First-principles data

crystal & symmetry & functional & DOS near E$_F$ (about ±0.2 eV) [states/eV per atom] & spin polarization P close to the Fermi level [%] & maximum atom-resolved spin moment [μ_B] \\
\hline
BiFeO$_6$Pb$_2$ & Fm$\bar{3}$m, #225 & PBEsol & 0.207 & -82.00 & 2.353 \\